First-principles data

1. a Si vacancy near the interface of SiO2 on 4H-SiC(1-100), 5.6 Å into the 4H-SiC from interface 2, at a site bonded to 4 C: HSE06 (remark: one site in one model; one charge is only metastable; this method missed its lab check) transition level above valence band of 4H-SiC (-3/-4) 3.35 eV, transition level below conduction band of 4H-SiC (-3/-4) -0.22 eV, transition level above valence band of amorphous SiO2 (-3/-4) 5.84 eV, transition level below conduction band of amorphous SiO2 (-3/-4) 1.63 eV